DFT results

HSE06 on r2SCAN geometries run on glassy InGaZnO₄, Zn atom (neighbours O at 1.90, 1.90 and 1.92 Å; H at 1.71 Å; nearest metal Ga at 3.12 Å; 1.71 Å from the defect) at interstitial H (charge 0; as H on metal; nearest metals Zn at 1.7 Å, Zn at 2.0 Å, Ga at 2.7 Å, Zn at 2.9 Å and In at 3.2 Å) (remark: a learned potential made the glass; the isotropic part lacks core polarization; this form is never the stable one in HSE06) finished: isotropic ⁶⁷Zn hyperfine coupling = -43.5 MHz, principal ⁶⁷Zn hyperfine value (smallest in size) = -22.3 MHz, principal ⁶⁷Zn hyperfine value (middle in size) = -48.8 MHz, principal ⁶⁷Zn hyperfine value (largest in size) = -59.3 MHz
HSE06 on r2SCAN geometries run on a-InGaZnO (In:Ga:Zn = 1:3:6), Zn atom (neighbours O at 1.95, 2.00, 2.02 and 2.10 Å; nearest metal Ga at 2.61 Å; 1.98 Å from the defect) at an O vacancy (charge +1; the missing O was bonded to 1 Ga and 3 Zn; nearest metals Ga at 1.6 Å, Zn at 2.0 Å, Zn at 2.0 Å, Zn at 2.6 Å and Zn at 3.5 Å) (remark: not checked against measurements; a learned potential made the glass; the isotropic part lacks core polarization; this form is never the stable one in HSE06) finished: isotropic ⁶⁷Zn hyperfine coupling = -7.5 MHz, principal ⁶⁷Zn hyperfine value (smallest in size) = -6.1 MHz, principal ⁶⁷Zn hyperfine value (middle in size) = -7.9 MHz, principal ⁶⁷Zn hyperfine value (largest in size) = -8.6 MHz